crystal & symmetry & system & method & remark & result \\
\hline
InSbS3 & P3m1, trigonal & keeping the InSbSe3 lattice & r2SCAN+D3(BJ) & - & me* 0.31 mₑ \\
V4CdO10 & C2/m, monoclinic & - & DFT (r2SCAN) & - & net magnetization 0.13 Bohr magnetons per atom \\
VSnTeS2Se & Cm, monoclinic & keeping the NbSnTeS2Se lattice & HSE03 & - & net magnetization 0.23 Bohr magnetons per atom \\
KVS2 & R3m & - & PET-OMat-S (machine-learned potential) & - & shear modulus (VRH average) 13.89 GPa; modulus of elasticity (Hill average) 38.46 GPa; single-crystal elastic constant C11 70.62 GPa; single-crystal elastic constant C12 63.04 GPa; single-crystal elastic constant C13 32.06 GPa; single-crystal elastic constant C33 105.7 GPa \\
ZrNiSi3 & Cmmm, orthorhombic & - & hybrid DFT (HSE06) & - & D(E) averaged from about 0.2 eV below to about 0.2 eV above EF 0.165 states/eV per atom; shear modulus (VRH average) 105.5 GPa; modulus of elasticity (Hill average) 260.0 GPa; VRH Poisson's ratio 0.232; longitudinal sound velocity vl (polycrystalline) 7.588 km s⁻¹; transverse elastic wave velocity in the polycrystal 4.483 km s⁻¹ \\
HfMnCoPt & Pmmm, orthorhombic & under biaxial strain of +1% in the (001) plane, other dimensions fixed & DFT (PBEsol) & - & average nearest-neighbor distance 2.689 Å; shortest Mn–neighbor distance in the first coordination shell 2.689 Å; maximum first-shell Mn–neighbour separation r_max 2.812 Å \\
BaIn & P-1, triclinic & - & DFT (PBEsol) & - & length of lattice vector a 6.518 Å; b-axis lattice constant 6.626 Å; c 7.074 Å; calculated density 5.797 g cm⁻³; average nearest-neighbor distance 3.288 Å; minimum pair distance r_min around In sites 3.097 Å \\
Ca8Li6AlCd & Cmmm, orthorhombic & - & SevenNet-l3i5 (machine-learned potential) & - & shear modulus (VRH average) 8.49 GPa; modulus of elasticity (Hill average) 22.41 GPa; VRH Poisson's ratio 0.320; longitudinal sound velocity vl (polycrystalline) 4.280 km s⁻¹; transverse elastic wave velocity in the polycrystal 2.204 km s⁻¹; elastic-constant Debye temperature TD 237.0 K \\
NiCu2Mn2O6 & R3, rhombohedral & - & DFT (PBEsol) & - & me* 1.36 mₑ \\
MnB & Cmcm & +1.6% biaxial strain in the (010) plane, other dimensions held & DFT (LDA) & doubtful: the pseudopotential, basis or grid may have caused an error & highest spin magnetic moment among all atomic sites 1.962 μ_B \\
Cu3AuSn6 & R-3m, rhombohedral & -3% uniaxial deformation along [0001] & DFT (r2SCAN) & - & mean ε_trans 1.140 % \\
Co3Si & P63/mmc, hexagonal & +2% uniaxial deformation along [0001] & DFT (r2SCAN) & - & mean ε_trans -0.431 % \\
Ti2CoAl3 & R-3m, rhombohedral & - & DFT (PBEsol) & - & D(E) averaged from about 0.2 eV below to about 0.2 eV above EF 1.060 states/eV per atom \\
ZrNb3Se8 & R-3m, rhombohedral & (0001) plane strained biaxially by -2.4% & vdW-DF-C09 & - & D(E) averaged from about 0.4 eV below to about 0.4 eV above EF 0.514 states/eV per atom \\
MgHgSi2As4 & Ama2, orthorhombic & - & DFT (r2SCAN) & doubtful: it includes the strain energy of another functional's geometry & formation energy from the elements -0.15 eV per atom \\
Mn3Ge & Pm-3m & +4.5% shear strain between [001] and [110] & DFT (PBEsol) & - & average nearest-neighbor distance 2.500 Å; shortest Ge–neighbor distance in the first coordination shell 2.500 Å; maximum first-shell Ge–neighbour separation r_max 2.581 Å \\